At the DFT-PBE level, TiNi2AuZn2 (P4mm) (remark: doubtful) shows a maximum spin magnetic moment on a single atom of 0.232 Bohr magnetons.
According to DFT-PBEsol, a neutral Li vacancy in NaLiCl2 (P4/mmm) (32-atom cell) has an average outward displacement of the defect's nearest neighbors of 0.218 Å and a largest host-atom relaxation distance of 0.267 Å.